According to rVV10, V5Se2 (I4/mmm) has an elastic constant C33 of 89.19 GPa, an elastic constant C44 of 10.52 GPa and a Poisson's ratio (Hill average) of 0.324.
At the DFT (LDA) level, BaSnF6 (Fm-3m) (-0.8% (111) biaxial strain) shows a mean electron effective mass of 0.72 m_e.
At the mBJ level, Ge2N2O (Cmc21) shows a mean electron effective mass of 0.39 m_e.
According to hybrid DFT (HSE06), SrTaSbO6 (P312) has a density of 6.144 g/cm³, a mean distance to the nearest neighbour of 2.052 Å, a lattice constant a of 5.324 Å, a lattice constant c of 5.355 Å and a mean distance from the Sb site to its 6 nearest neighbours of 1.986 Å.
According to PET-OMat-S (machine-learned potential), Sr2InBi5 (I4/mmm) has an elastic constant C44 of 15.64 GPa, a Poisson's ratio (Hill average) of 0.374, a longitudinal speed of sound in a polycrystal of 2.492 km/s, a transverse speed of sound in a polycrystal of 1.119 km/s and an elastic Debye temperature of 118.0 K.
According to PBEsol+DMFT, MnPd5As (P4/mmm) (-3% biaxial strain in the (001) plane, other dimensions held) (remark: not the ground state) has a largest lasting moment of a d shell in the paramagnet of 4.104 μB and a largest instantaneous moment of a d shell of 4.181 μB.
According to r2SCAN+rVV10, Co3Pd2Fe3 (P3m1) has a density of states within about 0.2 eV of the Fermi level of 0.705 states/eV per atom, a spin polarisation near the Fermi level of -61.31 %, a largest spin moment on one atom of 3.082 μB and an orbital moment of the most magnetic element of 0.060 μB.
According to PBEsol+DMFT, V4CrSe4 (I4/m) has a largest lasting moment of a d shell in the paramagnet of 0.186 μB and a largest instantaneous moment of a d shell of 1.800 μB.
At the DFT (r2SCAN) level, Li2ThBi2 (P-3m1) (under 1 GPa) shows a volume of 28.0 Å³/atom.
According to PET-OMat-S (machine-learned potential), Ir2PdSi2 (P4/mbm) (remark: without LO-TO splitting) has a highest zone-center phonon frequency of 474 cm-1.
At the HSE06@PBE level, Cd2ZnS2Se (P3m1) (under 4.5 GPa) shows a calculated band gap of 1.67 eV.
According to DFT (r2SCAN), LaLu2O4 (Cmcm) has a volume of 14.1 Å³/atom.
According to SevenNet-0 (machine-learned potential), Pb2SnHgTe4 (R-3m) has a volume of 33.1 Å³/atom.
According to DFT (LDA), Cu5NiAl6 (Cmmm) (remark: doubtful: it includes the strain energy of another functional's geometry) has a formation energy of -0.27 eV/atom.
At the hybrid DFT (HSE06) level, SrTiH4 (R-3m) shows a lowest optical phonon at the zone centre (negative if imaginary) of 128.6 cm⁻¹.
At the PET-OMAD-S (machine-learned potential) level, Ba3Sr3Zn2CdGe3 (Imm2) shows a formation energy of -0.38 eV/atom.